Formula	Symmetry	Case	Functional	Remark	Result
CuAu-I AlGaAs₂	-	Ru_{Al}, ordered structure, atoms exchanged with the bulk elements	HSE06	a hybrid suits this metal reservoir poorly; not checked against measurements	formation energy for EF in the middle of the band gap 2.54 eV; thermodynamically stable charge state at EF = E_VBM + Eg/2 0.00 e; formation energy (charge +1, Fermi level at VBM) 1.72 eV; formation energy (charge 0, Fermi level at VBM) 2.54 eV; formation energy (charge -1, Fermi level at VBM) 3.82 eV; formation energy (charge -2, Fermi level at VBM) 5.51 eV
cubic SrTiO3	Pm-3m	Hf on Ti's site, with the pure elements as reservoirs	HSE06	a hybrid suits this metal reservoir poorly; not checked against measurements	formation energy for EF in the middle of the band gap -0.60 eV; thermodynamically stable charge state at EF = E_VBM + Eg/2 0.00 e; formation energy (charge 0, Fermi level at VBM) -0.60 eV
rutile TiO2	P42/mnm	Pb on Ti's site, with the pure elements as reservoirs	r2SCAN with HSE06 band edges	not checked against measurements	formation energy for EF in the middle of the band gap 7.80 eV; thermodynamically stable charge state at EF = E_VBM + Eg/2 0.00 e
ferroelectric orthorhombic hafnia	-	Au_{Hf}, μi = μi(pure element) for every species	HSE06	a hybrid suits this metal reservoir poorly; not checked against measurements	formation energy for EF in the middle of the band gap 11.60 eV; thermodynamically stable charge state at EF = E_VBM + Eg/2 -1 e; formation energy (charge +1, Fermi level at VBM) 11.85 eV; formation energy (charge 0, Fermi level at VBM) 13.12 eV; formation energy (charge -1, Fermi level at VBM) 14.63 eV; formation energy (charge -2, Fermi level at VBM) 17.69 eV
4H-SiC	P63mc	Pd on C's site, on the 2b site with 4 Si neighbours at a mean 1.88 Å, with the pure elements as reservoirs	HSE06	a hybrid suits this metal reservoir poorly; not checked against measurements	formation energy for EF in the middle of the band gap 4.73 eV; thermodynamically stable charge state at EF = E_VBM + Eg/2 2 e; formation energy (charge +2, Fermi level at VBM) 1.59 eV; formation energy (charge +1, Fermi level at VBM) 3.26 eV; formation energy (charge 0, Fermi level at VBM) 5.39 eV; formation energy (charge -1, Fermi level at VBM) 8.43 eV
baddeleyite (zirconium dioxide)	-	Y_{Zr}, μi = μi(pure element) for every species	HSE06	a hybrid suits this metal reservoir poorly; not checked against measurements	formation energy for EF in the middle of the band gap 0.84 eV; thermodynamically stable charge state at EF = E_VBM + Eg/2 -1 e; formation energy (charge -1, Fermi level at VBM) 3.48 eV
beta-silicon nitride	P6₃/m	Cd_{Si}, μi = μi(pure element) for every species	r2SCAN with HSE06 band edges	not converged with the cell's size; not checked against measurements	formation energy for EF in the middle of the band gap 5.64 eV; thermodynamically stable charge state at EF = E_VBM + Eg/2 -2 e
Al₇InN₈	Cm	Pb_{In}, ordered structure, atoms exchanged with the bulk elements	r2SCAN with HSE06 band edges	not checked against measurements	formation energy for EF in the middle of the band gap 2.38 eV; thermodynamically stable charge state at EF = E_VBM + Eg/2 1 e
rhombohedral BaTiO3	R3m	Cr on Ba's site, with the pure elements as reservoirs	rev-vdW-DF2 with HSE06 band edges	not checked against measurements	formation energy for EF in the middle of the band gap 4.50 eV; thermodynamically stable charge state at EF = E_VBM + Eg/2 1 e
3R-MoS2	R3m	Co on Mo's site, with the pure elements as reservoirs	rev-vdW-DF2 with HSE06 band edges	not checked against measurements	formation energy for EF in the middle of the band gap 4.07 eV; thermodynamically stable charge state at EF = E_VBM + Eg/2 0.00 e
FeSi-type RuSi	P213	Cl on Si's site, with the pure elements as reservoirs	r2SCAN with HSE06 band edges	an unsure finite-size correction; not checked against measurements	formation energy for EF in the middle of the band gap 4.17 eV; thermodynamically stable charge state at EF = E_VBM + Eg/2 1 e
HZO	P2₁	As_{Zr}, ordered structure, atoms exchanged with the bulk elements	HSE06	a hybrid suits this metal reservoir poorly; not checked against measurements	formation energy for EF in the middle of the band gap 8.16 eV; thermodynamically stable charge state at EF = E_VBM + Eg/2 -1 e; formation energy (charge +1, Fermi level at VBM) 5.95 eV; formation energy (charge -1, Fermi level at VBM) 11.03 eV